DFT results

a-Al$_2$O$_3$ with 7.2 F/nm², reaction AlH2* + F* + SiH4(g) → AlH3* + SiH3F(g) at a top Al atom (originally bonded to 2 O and 2 F), 1.11 nm² surface cell
functional: rev-vdW-DF2//r²SCAN+rVV10
remark: not checked against measurements; a state may be metastable; one patch of a glass that a learned potential made; the surface is metastable, as it has a lower form
reaction energy of the ligand's uptake: 1.30 eV